r2SCAN+rVV10 predicts that TlGeF3 (space group P1, #1) has a modulus of rigidity of 6 GPa and a Young's modulus E of 15 GPa.
r2SCANh predicts that RbAg7B24O40 (space group P1, #1) has a theoretical band gap with SOC of 3.74 eV, a ρ of 4.28 g/cc and a formation energy with respect to competing phases of 20 meV per atom.